First-principles data

We ran BEEF-vdW on a neutral Sn-site vacancy (V_Sn) (site 2 of 2) in CrPd12Sn3 in No. 123 (supercell of 32 atoms) and found that its electronic density of states near the Fermi level (within about 0.4 eV) is 0.790 states/eV per atom, its electron spin polarization in an energy window around EF is 25.47 %, its cell spin magnetic moment is 6.123 μ_B and its largest local spin magnetic moment μ_spin is 3.186 μ_B.
We ran r2SCAN on Sn substituting for Zn in Y2ZnAl in Amm2 (1 in 6) and found that its electronic density of states near the Fermi level (within about 0.4 eV) is 0.864 states/eV per atom.
We ran TPSS on Co3PdZr2Si4 in No. 21 and found that its electronic density of states near the Fermi level (within about 0.4 eV) is 0.596 states/eV per atom.
We ran PBEsol on Pt substituting for Ni (4-fold site) in Ca2Ni3ZnSi4 in C222 (1 in 9) and found that its electronic density of states near the Fermi level (within about 0.4 eV) is 0.427 states/eV per atom.
When Cd substituting for Ga in ZrAuGa2 in P4/mmm (1 in 16) is calculated with rev-vdW-DF2, the electronic density of states near the Fermi level (within about 0.4 eV) is 0.397 states/eV per atom.
When CaPbCu2As2F2 in No. 74 is calculated with LDA, the electronic density of states near the Fermi level (within about 0.4 eV) is 0.379 states/eV per atom.
When a neutral Y-site vacancy (V_Y) in YRh2As2 in No. 129 (supercell of 30 atoms) is calculated with HSEsol, the electronic density of states near the Fermi level (within about 0.4 eV) is 0.446 states/eV per atom.
We ran MS-PBEl on Hf at the Nb position (Hf_Nb) in A15 Nb3Pt (1 out of 24) and found that its electronic density of states near the Fermi level (within about 0.4 eV) is 1.034 states/eV per atom.
We ran PBEsol on Ga at the Ge position (Ga_Ge) (site 2 of 3) in Ti3Nb3Ge4 in No. 5 (1 out of 12) and found that its electronic density of states near the Fermi level (within about 0.4 eV) is 0.463 states/eV per atom.
When Li substituting for Ag in AgInGa2 in P4/mmm (1 in 8) is calculated with HSE12s, the electronic density of states near the Fermi level (within about 0.4 eV) is 0.336 states/eV per atom.
When Cu at the Fe position (Cu_Fe) (next to 8 Fe) in Mn7Fe9 in No. 221 (1 out of 18) is calculated with PBEsol, the electronic density of states near the Fermi level (within about 0.4 eV) is 1.366 states/eV per atom, the electron spin polarization in an energy window around EF is 46.06 %, the cell spin magnetic moment is 47.39 μ_B and the largest local spin magnetic moment μ_spin is 2.186 μ_B.
We ran mBEEF on Te at the Sb position (Te_Sb) in Ca3InNSb2 in No. 71 (1 out of 10) and found that its electronic density of states near the Fermi level (within about 0.4 eV) is 0.110 states/eV per atom.
When Li substituting for Ag in AgZn7Ga4 in P-3m1 (1 in 4) is calculated with BEEF-vdW, the electronic density of states near the Fermi level (within about 0.4 eV) is 0.277 states/eV per atom.
When Ca2Cu4ZnGe3 in No. 115 is calculated with PBEsol, the electronic density of states near the Fermi level (within about 0.4 eV) is 0.392 states/eV per atom.
When ZrTaSn2Se8 in No. 10 is calculated with r²SCAN+D3(BJ), the electronic density of states near the Fermi level (within about 0.4 eV) is 0.228 states/eV per atom.
We ran HSE06 on a neutral O-site vacancy (V_O) (site 1 of 3) in Mn3TeO8 in No. 12 (supercell of 36 atoms) (remark: not the ground state) and found that its electronic density of states near the Fermi level (within about 0.4 eV) is 0.017 states/eV per atom, its cell spin magnetic moment is 35 μ_B and its largest local spin magnetic moment μ_spin is 3.868 μ_B.
When a neutral Ni-site vacancy (V_Ni) (11-fold site) in TiNi5Si in No. 123 (supercell of 28 atoms) is calculated with HSEsol, the electronic density of states near the Fermi level (within about 0.4 eV) is 0.262 states/eV per atom.
We ran BLYP on Zr5Se5O3 in No. 8 and found that its electronic density of states near the Fermi level (within about 0.4 eV) is 0.323 states/eV per atom.
When TiRhAl5 in No. 123 is calculated with r2SCAN, the electronic density of states near the Fermi level (within about 0.4 eV) is 0.359 states/eV per atom.
We ran LDA on Mg4Ag3Ga in No. 123 and found that its electronic density of states near the Fermi level (within about 0.4 eV) is 0.305 states/eV per atom.
When a neutral Ni vacancy (site 4 of 5) in PtNi5GeSi5 in Pm (24-atom cell) is calculated with LDA, the electronic density of states near the Fermi level (within about 0.4 eV) is 0.314 states/eV per atom.
When LaRhGa in P4/nmm is calculated with PBEsol, the electronic density of states near the Fermi level (within about 0.4 eV) is 0.700 states/eV per atom.
We ran LDA (VWN) on Ba2GaSn6 in No. 225 and found that its electronic density of states near the Fermi level (within about 0.4 eV) is 0.524 states/eV per atom.
When Zn substituting for Mn in YMnGe in Pnma (1 in 8) is calculated with HSE06, the electronic density of states near the Fermi level (within about 0.4 eV) is 0.430 states/eV per atom, the electron spin polarization in an energy window around EF is -7.78 %, the cell spin magnetic moment is 2.616 μ_B and the largest local spin magnetic moment μ_spin is 4.103 μ_B.